First-principles data

amorphous Ga2O3, Ga atom (with a share of the trapped electrons; neighbours O at 1.88, 2.01, 2.04 and 2.34 Å; nearest metal Ga at 2.64 Å; 1.67 Å from the defect) at an O vacancy (charge 0; the missing O was bonded to 3 Ga; nearest metals Ga at 1.7 Å, Ga at 1.7 Å, Ga at 2.1 Å, Ga at 3.1 Å and Ga at 3.2 Å) / r2SCAN ΔSCF (remark: not checked against measurements; a learned potential made the glass) / XPS chemical shift ΔEb of the Ga 2p level relative to its mean in the defect-free film -0.79 eV
substitutional Pt on the W site in amorphous W2C, mean over sites / RPBE on r2SCAN geometries (remark: not checked against measurements; a learned potential made the glass) / substitution energy relative to bulk Pt and bulk W 0.35 eV
a Si vacancy near the interface of Al2O3 on Si(001), 1.8 Å into the Si from interface 2, the lower (001) face of Si against Al2O3, at a site bonded to 4 Si, Fermi level at the VBM of Si, against Si / r2SCAN (remark: one site in one model; includes a wider rearrangement of the stack; not converged with the cell's size; not checked against measurements) / formation energy for a defect charge of +2 2.63 eV
amorphous Ga-Zn mixed oxide with a molar Ga-to-Zn ratio of 2:1, O atom (bonded to 1 Ga and 2 Zn; 3.19 Å from the defect) at interstitial H (charge -1; as H on metal; nearest metals Zn at 1.7 Å, Zn at 1.7 Å, Ga at 2.5 Å, Ga at 3.1 Å and Ga at 3.3 Å) / r2SCAN (remark: not checked against measurements; a learned potential made the glass; usually not the lowest form at this charge; includes a lasting rearrangement of the glass; without the cell's charged background, about 0.2 eV higher per unit of positive charge; with the core hole its sign may differ) / O 1s binding energy shift in the initial-state approximation, relative to the O mean in the pristine film -0.90 eV / initial-state chemical shift of the O 1s XPS binding energy from the same atom's defect-free value -0.18 eV
one In atom on an otherwise adsorbate-free monoclinic ZrO2(-111) slab / HSE06//r2SCAN+rVV10 (remark: the same calculation in r2SCAN+rVV10 missed its lab check on barriers) / adatom migration barrier for hopping in the most favorable direction 0.282 eV / ΔE_hop, second easiest direction 0.315 eV
the reaction SiCl4* → SiCl3* + Cl* on Si-terminated tetragonal MoSi2(112) precovered with 6.5 Br per nm², 1.24 nm² cell / harmonic transition-state theory on rev-vdW-DF2 (remark: this method missed its lab check on clean surfaces' barriers; the layer has a lower arrangement that the search missed; the surface itself rearranges; the layer rearranges into a higher form than its reference, and a lower one may exist; may be too fast, as any rise to the separated fragments isn't counted) / base-10 logarithm of the reaction probability per incident gas molecule at 300 °C, if not blocked by the layer -17.2
zincblende InP, palladium substitutional on indium, net spin 2 μB at charge +1 and 3 μB at charge 0 / HSE06 (remark: the same atoms are lower as another defect; the spin is unsure) / transition level ε(+1/0) measured from the VBM 0.11 eV / transition level ε(+1/0) measured down from the CBM 1.24 eV
one Mn atom on free-standing pristine monolayer 1H-WSe2, at 4% biaxial tension, at the transition state for passing through / r2SCAN+rVV10 / out-of-plane distance from the centre plane of the sheet 2.04 angstrom / QB(Mn) 0.81 e / Hirshfeld magnetic moment of Mn 3.89 Bohr magnetons / total magnetic moment 3 Bohr magnetons / distance of closest approach between Mn and Se atoms 2.25 angstrom / distance of closest approach between Mn and W atoms 2.50 angstrom
an extra Sb atom in phosphosilicate glass with one P to eight Si, charge 0, mean over cells' lowest sites / r2SCAN (remark: not checked against measurements; the glass is a bond-switching model) / incorporation energy with respect to bulk Sb 2.58 eV / insertion energy relative to an isolated Sb atom 0.04 eV
sphalerite-type ZnS(110) with a 2:1 mix of molecular and dissociated (SH + H) H2S, totaling one molecule per surface Zn, band of the S-H stretch of hydrogen-bonded SH2 bonded to Zn (the lower in wavenumber of 2 such; one mode per cell) at the reacting site after the step S-H* + SiMe3(NMe2) → S-SiMe3* + HNMe2, 1.2 nm² cell / PBEsol (remark: not checked against measurements; the product may have lower forms; rough, from few k-points) / integrated IR absorption intensity per cell, summed over both in-plane polarisations 2900 km/mol
single oxygen vacancy near the interface between (100)-oriented orthorhombic HfO2 and the amorphous SiO2 beneath it, 3.3 Å into the amorphous SiO2 from interface 2, at a site bonded to 2 Si / TASK (remark: one site in one model; a metastable level in HSE06; the same calculation in HSE06 missed its lab check) / CTL (+2/+1) relative to the o-HfO2 VBM 1.44 eV / CTL (+1/0) relative to the o-HfO2 VBM 0.36 eV
second transition state in the aqueous cleavage of the Si-O bond of Si(CH3)2-O in the ring Si(CH3)2O(SiH2O)3 (a cluster model of a low-k organosilicate) by acid hydrolysis with H3O⁺, 3 further explicit waters, etchant at 1 mol/L, associative path; at this point: Si-O breaks and H transfer / ωB97M-V/SMD//B3LYP-D4 / Wiberg bond order between the central Si and the leaving O 0.20 / IAO partial charge of the central Si 1.65 e / charge of the departing O atom in the intrinsic atomic orbital basis -0.86 e